Computed values

Compound	Case	Functional	Remark	Result
atomic H adsorbed on Si-terminated TaSi2(10-12) precovered with 9.2 Cl per nm²	1.53 nm² cell	rev-vdW-DF2	the surface itself rearranges; the layer has a lower arrangement that the search missed; may include a further rebuilding of the surface; the layer is metastable	Bader net charge Q_ads -0.58 e; ΔΦ_ads 0.00 eV; highest harmonic vibrational frequency of the adsorbate 1592 cm^-1
CH3 on Al/Ir-terminated IrAl(110) with 15.6 preadsorbed Ir atoms per nm²	1.02 nm² cell	rev-vdW-DF2	an adsorbed state may be short-lived	Bader net charge Q_ads -0.08 e; ΔΦ_ads -0.25 eV; highest harmonic vibrational frequency of the adsorbate 3009 cm^-1
NF3 on the Si(100)-(2×1):F surface, one F on every dimer atom	coverage 0.85 per nm², intact	r²SCAN+rVV10	at best metastable, as a reacted form is lower in r2SCAN+rVV10	sum of the net atomic Bader charges over the adsorbate -0.01 e; change in vacuum level on adsorption -0.16 eV
CH3CH2I* on Cl-precovered Ru(0001), 5.9 Cl nm⁻²	1.02 nm² cell	rev-vdW-DF2	-	Bader net charge Q_ads 0.23 e; ΔΦ_ads -0.83 eV; highest harmonic vibrational frequency of the adsorbate 3089 cm^-1
W(CO)6-adsorbed slab of hydroxylated β-Ga2O3(010) with 5.8 terminal OH and 5.8 bridging OH per nm²	coverage 0.73 per nm², intact	r²SCAN+rVV10	-	sum of the net atomic Bader charges over the adsorbate -0.01 e; change in vacuum level on adsorption 0.02 eV
Al(CH3CH(CH2)CH3)3I adsorbed on Al-terminated D0₂₃-ZrAl3(110)	-	rev-vdW-DF2	an adsorbate has partly split	Bader net charge Q_ads -0.87 e; work function shift on adsorption at 1 adsorbate per 2.45 nm² 0.02 eV; highest harmonic vibrational frequency of the adsorbate 3008 cm^-1
adsorbed H atom on PtSi(011) (setting b < a < c) with Si termination and a precoverage of 5.1 CH3 per nm²	1.58 nm² cell	rev-vdW-DF2	-	Bader net charge Q_ads -0.10 e; ΔΦ_ads 0.02 eV; highest harmonic vibrational frequency of the adsorbate 1940 cm^-1
amorphous Si3N4 with 4.3 F and 4.3 NH per nm², with adsorbed O2	coverage 0.86 per nm², intact	r²SCAN+rVV10	one small patch, and a learned potential made the glass; the surface is metastable, as it has a lower form; at best metastable, as a reacted form is lower in r2SCAN+rVV10	sum of the net atomic Bader charges over the adsorbate -0.01 e; change in vacuum level on adsorption -0.03 eV; adsorbate spin magnetic moment from Hirshfeld partitioning (absolute value) 1.97 μB
MoCp(CO)2(NO) adsorbed on Mo(110) precovered with 6.8 O per nm²	1.75 nm² cell	rev-vdW-DF2	an adsorbed state may be short-lived	Bader net charge Q_ads -2.59 e; ΔΦ_ads -0.55 eV; highest harmonic vibrational frequency of the adsorbate 3157 cm^-1
CH3CO(ads) on Ir(100)	-	rev-vdW-DF2	-	Bader net charge Q_ads -0.52 e; work function shift on adsorption at 1 adsorbate per 1.19 nm² -0.38 eV; highest harmonic vibrational frequency of the adsorbate 3043 cm^-1
CH2C(O)CCHCHC adsorbed on Pt(111)	-	rev-vdW-DF2	-	Bader net charge Q_ads -0.29 e; work function shift on adsorption at 1 adsorbate per 1.29 nm² -0.25 eV; highest harmonic vibrational frequency of the adsorbate 3044 cm^-1
Hf(NMe2)4 adsorbed on Ge(111), with one H on each top Ge atom	coverage 0.80 per nm², intact	r²SCAN+rVV10	-	sum of the net atomic Bader charges over the adsorbate -0.01 e; change in vacuum level on adsorption -0.22 eV
adsorbed atomic Cl on Si-terminated CoSi2(111) precovered with N(CH3)2 at 3.6 × 10¹⁴ cm⁻²	1.12 nm² cell	rev-vdW-DF2	-	Bader net charge Q_ads -0.74 e; ΔΦ_ads 0.29 eV; highest harmonic vibrational frequency of the adsorbate 231 cm^-1
HCO coadsorbed with EtCp on Rh(111) (EtCp preadsorbed at 1.9 nm⁻²)	1.57 nm² cell	rev-vdW-DF2	-	Bader net charge Q_ads -0.49 e; ΔΦ_ads 0.06 eV; highest harmonic vibrational frequency of the adsorbate 2809 cm^-1
RuCp2 adsorbed on bare tetragonal SrTiO3(001), TiO2-ended	coverage 0.83 per nm², intact	r²SCAN+rVV10	the real surface's reconstruction is left out	sum of the net atomic Bader charges over the adsorbate 0.02 e; change in vacuum level on adsorption -0.33 eV
MoOCl4 on the CH3-modified Mo3Si(110) slab (silicon termination, initial CH3 surface density 5.9 per nm²)	1.35 nm² cell	rev-vdW-DF2	the layer rearranges into a higher form than its reference, and a lower one may exist	Bader net charge Q_ads -1.24 e; ΔΦ_ads 0.79 eV; highest harmonic vibrational frequency of the adsorbate 977 cm^-1